With BLYP, we obtain for Ni5Pd3Ag2 (C2) (remark: doubtful: it includes the strain energy of another functional's geometry) a formation energy referenced to the Immm phases of Pd4Ag and Ni4Ag of 33.95 meV/atom.